We ran hybrid DFT (HSE06) on CrO₆Pb₂W in Fm-3m, No. 225 (uniaxial [110] strain of -0.8%) and found that its net magnetic moment is 0.2 μB/atom.
When Fe5Pt4Pd in Pmmm (at 8 GPa) is calculated with DFT (PBEsol), the net magnetic moment is 1.6 μB/atom.
When F₆NiPt in P312, No. 149 is calculated with TPSS, the net magnetic moment is 0.3 μB/atom. Experimentally, F6NiPt (phase not stated) has a saturation moment per atom of 0.138 μB (4.2 K).
When Co₅Fe₅NiPt in Imm2, No. 44 ((001) biaxial strain, ε_∥ = +1%, ε_⊥ = 0) is calculated with DFT (PBEsol), the net magnetic moment is 2.0 μB/atom.
We ran DFT-LDA on Fe₂NpSi₂ in I4/mmm, No. 139 (+4.5% (001) biaxial strain) and found that its net magnetic moment is 0.0 μB/atom.
We ran DFT (PBEsol) on Co₂LaP in Cmmm, No. 65 (ferromagnetic configuration) and found that its net magnetic moment is 0.0 μB/atom.
We ran vdW-DF-cx+U on AlGd₃O in P-4m2, No. 115 (pressure: 1.5 GPa) and found that its net magnetic moment is 0.0 μB/atom.
When As₂F₂FeO₈V in P-1, No. 2 is calculated with DFT (PBEsol), the net magnetic moment is 0.4 μB/atom.
When D03 AlFe₃ (-2% (111) biaxial strain) is calculated with PBEsol+SOC, the net magnetic moment is 1.4 μB/atom. As measured, unstrained AlFe3 (Fm-3m) has a saturation moment per atom of 1.3 μB.
We ran MGGAC on FeGeAl in I4mm and found that its net magnetic moment is 0.3 μB/atom.
When ErHO in F-43m, No. 216 is calculated with HSEsol, the net magnetic moment is 1.0 μB/atom.
We ran DFT (PBEsol) on ScMnIr4 in F-43m (remark: not the ground state) and found that its net magnetic moment is 0.8 μB/atom.
When CuFeO₄Sr₂ in C2/m, No. 12 (pressure: 3 GPa) is calculated with r2SCAN+rVV10, the net magnetic moment is 0.0 μB/atom.
We ran MS0 on Al₂Co₂Ti in R3m, No. 160 (-3% uniaxial deformation along [0001], cell otherwise fixed) and found that its net magnetic moment is 0.5 μB/atom.
We ran DFT-LDA on MnNbO₆Sr₂ in I4/m, No. 87 and found that its net magnetic moment is 0.4 μB/atom.
We ran DFT (PBEsol) on Ba2IrO4 in P4/mmm and found that its net magnetic moment is 0.0 μB/atom.